- TaF5 adsorbed on the clean RuAl(110) surface, coverage 1.00 × 10¹⁴ cm⁻², molecular state: rev-vdW-DF2 closest bonding distance of adsorbate Ta to surface Ru 2.73 angstrom
- Ta(NMe2)5 adsorbed on bare Ru(0001), coverage 0.99 × 10¹⁴ cm⁻², molecular state: rev-vdW-DF2 (remark: at best metastable, as a reacted form is lower in r2SCAN+rVV10) closest bonding distance of adsorbate Ta to surface Ru 2.77 angstrom